Simulation summary

rev-vdW-DF2 gives Ba₄S₃Te (Pmmm) an E_form of -2.2 eV per atom. r²SCAN+D3(BJ)-ATM gives Ba₂Bi₂S₅ (C2/m) (remark: doubtful: it includes the strain energy of another functional's geometry) an E_form of -1.4 eV per atom. r²SCAN+rVV10 gives Cr₆O (P3̄1m) an E_form of 0.1 eV per atom. DFT-PBEsol predicts that Nb3Se (Pm-3n) has an E_form of -0.3 eV per atom. MACE-MPA-0 (machine-learned potential) predicts that InMnP (P4/nmm) has an E_form of -0.2 eV per atom. DFT-PBEsol predicts that Cs₂LiWF₆ (Fm3̄m) has an E_form of -2.4 eV per atom. RPA@r²SCAN predicts that ScPtCuZn (F4̄3m) has an E_form of -0.7 eV per atom. DFT-HSE06 predicts that Ba₂CN₂Cl₂ (C2/m) has an E_form of -1.7 eV per atom. DFT-r2SCAN predicts that Ru2CoAl4 (R-3m) has an E_form of -0.5 eV per atom. PET-OMat-S (machine-learned potential) predicts that Ta3V2CN4 (P-6m2) has an E_form of -1.0 eV per atom. DFT (LDA) predicts that Ba₂CaPbS₄ (P2/m) has an E_form of -1.8 eV per atom. r²SCAN+SOC gives Ti₂Al₃ (C2/m) an E_form of -0.4 eV per atom. PBEsol+D3 predicts that Sn₂F₃Cl (Cmcm) (remark: doubtful: it includes the strain energy of another functional's geometry) has an E_form of -2.0 eV per atom. DFT (LDA) predicts that In₂ZnSiN₄ (Pm) (remark: doubtful: it includes the strain energy of another functional's geometry) has an E_form of -0.6 eV per atom. DFT (LDA) gives TlSbCl₆ (C2/m) (remark: doubtful: it includes the strain energy of another functional's geometry) an E_form of -0.9 eV per atom. OFR2 gives Zn₃SnSeTe₃ (P4/mmm) an E_form of -0.2 eV per atom.